Simulation summary

Within BEEF-vdW on rev-vdW-DF2 geometries, an ordered monolayer of the carboxylic acid C19H38O2 (R-COOH → RCOO* + ½ H2, R = octadecyl) on pristine Ta(110) (remark: not checked against measurements; a small difference, which magnifies errors; at one density or more, a carboxylate has bent over, and binds through its carbon too) is found to have a ΔE_rxn per additional molecule for a coverage change from 3.72 to 4.35 nm⁻² (exothermic if negative) of -3.8 eV and a ΔE_rxn per additional molecule for a coverage change from 4.35 to 5.21 nm⁻² (exothermic if negative) of -1.3 eV.
Within transition-state theory on RPBE with r2SCAN+rVV10's prefactor, Ni/Au(100), single adatom at a close-packed step (remark: the same calculation in r2SCAN+rVV10 missed its lab check on barriers; the prefactor is assumed, and may be tenfold off) is found to have a step-down rate per path via exchange with a step-edge atom at 25 °C of 3.9e+10 s⁻¹ and a step-down rate per path via exchange with a step-edge atom at 100 °C of 1e+11 s⁻¹.
Within r2SCAN meta-GGA, an O atom (bonded to 3 In and 1 Zn; 3.75 Å from the defect) at interstitial H (charge -1; as a hydroxyl; nearest metals Zn at 2.5 Å, Zn at 2.5 Å, In at 2.6 Å, In at 2.9 Å and In at 3.1 Å) in amorphous In-Zn oxide (In:Zn = 1:1) (remark: such values missed their lab check; a learned potential made the glass; it may ionize in a larger cell; metals trap two of the electrons, and in HSE06 such forms are almost never as stable as charge +1; includes a lasting rearrangement of the glass) is found to have a C_Q(¹⁷O) of -3.19 MHz and an asymmetry parameter of the nuclear quadrupole interaction of 0.24.
The etch step (*O)3SiF + HF(g) + H2O(g) → (*O)2SiF2 + *OH + H2O(g) (HF breaking the Si-O back bond, with H2O as the proton's relay; biaxially strained by +2%) on hydroxylated α-cristobalite SiO2(101) (4.9 OH/nm², single silanols) (in-plane cell area of 1.70 nm²) was studied in HSE06-D3(BJ)//r2SCAN+rVV10 with a CCSD(T) cluster correction (remark: r2SCAN+rVV10 missed its lab check on barriers; a better way to the gas may need less; a higher saddle may lie on the way; a lower path may exist), where its overall energy barrier (largest increase from any state to a subsequent one, including desorption) equals 1.38 eV.
Re at the In position (Re_In) in cubic ordered In0.25Al0.75P (space group P-43m, cubic) (ordered phase of the alloy) was studied in r2SCAN meta-GGA, where its minimum Re–P interatomic distance in charge state -1 equals 2.34 angstrom and its magnitude of the Re displacement from its lattice site for defect charge -1 equals 0.07 angstrom.
The Cu-Na pair (Cu_Zn–Na_Zn) in wurtzite ZnO (space group P6_3mc, hexagonal) (charge q = 0, electron spin 1, symmetry ≈ Cs) was studied in PBEsol on HSE06 geometries, where its integrated spin density summed over all Cu sites equals 0.79 electrons, its integrated spin density summed over all Na sites equals 0.00 electrons, its integrated spin density summed over all O sites equals 1.06 electrons and its integrated spin density summed over all Zn sites equals 0.15 electrons.
a parallel bilayer of CdI2-type ZnCl2 on HfS2 in AbC AbC stacking (sites lettered from the bottom, anions in capitals, strained to a common lattice) was studied in DFT-LDA (remark: not checked against measurements), where its perpendicular distance between facing atomic planes of neighbouring layers equals 2.892 angstrom, its electrostatic potential jump from the vacuum below to the vacuum above equals 115.5 mV, its interlayer shear mode (SM) frequency for rigid layers equals 18.4 cm⁻¹ and its interlayer breathing mode of rigid layers equals 35.6 cm⁻¹.
Within r2SCAN ΔSCF on r2SCAN+rVV10 geometries, a Cl atom (bonded to W, and to 2 Mo of the surface) of intact adsorbed WOCl4 on pristine Mo(110) (adsorption density 0.89 nm⁻²) (remark: not checked against measurements; partly dissociated, with a bond stretched by over 18%; at best metastable, as a reacted form is lower) is found to have a Cl 2p3/2 BE shift (after adding the work function of the surface without adsorbates, reference: Cl attached to W in WOCl4 vapor) of -2.29 eV, a Cl 2p3/2 BE shift, initial-state part (adsorbate-free surface WF added, reference: Cl bonded to W in gas-phase WOCl4) of 0.30 eV and a Cl 2p3/2 BE shift due to final-state effects, referenced to Cl bound to W in WOCl4 vapor (WF of the adsorbate-free surface added to the BE) of -2.59 eV.
the transfer of one iodine atom from ScI3* to the surface, leaving ScI2*, on Al3Sc(111) (Al/Sc-terminated, 3.4 preadsorbed CH3CH(CH2)CH3/nm²) (A = 1.16 nm²) was studied in optB88-vdW//rev-vdW-DF2 (remark: the same calculation in rev-vdW-DF2 missed its lab check on clean surfaces' barriers; the barrier may be too high, as the path starts above the reactants' lowest state; the saddle has no imaginary mode on a rigid slab; the layer rearranges into a higher form than its reference, and a lower one may exist), where its ETS(covered) − ETS(clean), both relative to the gas phase equals 2.11 eV.
The band of the symmetric C-H stretch of CH3 bonded to Si (2 modes per cell) at the reacting site after the step SiMe2(NMe2)2 → SiMe2(NMe2)* + NMe2* on clean alpha-Al2O3 (0001) (simulation cell of 1.4 nm²) was studied in rev-vdW-DF2 (remark: such values missed their lab check in r2SCAN+rVV10; other bonds also changed, which the equation doesn't show; the product may have lower forms), where its harmonic vibrational frequency (intensity-weighted average) equals 2908 cm⁻¹.
Within r2SCAN meta-GGA, the Ti-Y pair (Ti_Hf–Y_Zr) in ordered Hf0.5Zr0.5O2 (space group Pc, monoclinic) (polar orthorhombic, layer-by-layer Hf/Zr ordering on (001), defect charge -1) (remark: such values missed their lab check) is found to have an O 1s binding energy shift relative to defect-free bulk in the initial-state approximation (single atom 3.9 Å from the defect centre) of -0.35 eV and an O 1s binding energy shift relative to defect-free bulk in the initial-state approximation (single atom 4.0 Å from the defect centre) of -0.31 eV.
An unsupported (100) film with a thickness of 0.5 nm, made of cubic Al2Au (space group Fm-3m, cubic) (3 atomic layers, symmetric Al termination) was studied in RPBE on rescaled r2SCAN geometries, where its DOS at EF equals 0.682 states/(eV atom).
Within PBE0-D3(BJ) on r2SCAN+rVV10 geometries, the reaction Si-Si + CH3OH → Si-OCH3 + H-Si of one molecule with one Si-Si bond in a-SiC:H with 42 at.% H (modeled as Si40C44H60) (one typical site, d(Si–Si) = 2.47 Å, attacked Si bound to 3 C + 1 Si, leaving Si to 3 C + 1 Si, ∠(attacked–leaving–neighbor) = 101°, 110°, 119°) (remark: not checked against measurements; the glass is a bond-switching model) is found to have an encounter complex energy relative to the infinitely separated molecule and glass of 1.82 eV.
polar orthorhombic (Pca21) Hf0.5Zr0.5O2 with Al on 6.25% of the cation sites and F on 3.12% of the anion sites (stress-free, one quasi-random Hf15Zr15Al2O62F2 cell, single domain, axis 1 the long one and 3 along the polarization as counted from fluorite) was studied in r2SCAN meta-GGA (remark: not checked against measurements), where its elastic stiffness C11 equals 310 GPa, its elastic stiffness C22 equals 388 GPa, its elastic stiffness C33 equals 387 GPa, its elastic stiffness C23 equals 130 GPa, its elastic stiffness C13 equals 88 GPa and its elastic stiffness C12 equals 120 GPa.
The ligand transfer F* + HBr → Br* + HF, which hands Br to a top In atom (originally bonded to 3 O and 3 F) on fluorinated bixbyite In2O3(111), with 3.4 F per nm² (1.78 nm² cell) was studied in HSE06-D3(BJ)//r2SCAN+rVV10 (remark: not checked against measurements), where its energy change of reaction, separated reactants to products after desorption equals -0.82 eV, its reaction energy from the separated reactants to the adsorbed products, before desorption equals -1.35 eV and its desorption energy (E_des) of the gas-phase product equals 0.53 eV.
an unsupported (0001)-oriented slab of 4 cation layers from the P-3m1 hexagonal polymorph of La2O3 (indexed with a = 3.9 Å, b = 3.9 Å, c = 6.1 Å, (2×2) slab, each surface with 3 adsorbed NH3 per 53 Å²) was studied in r2SCAN+rVV10 (remark: not checked against measurements), where its d_1,2 (cation layers numbered from the surface, mean of both surfaces) equals 2.979 angstrom and its d_2,3 (cation layers numbered from the surface, mean of both surfaces) equals 3.106 angstrom.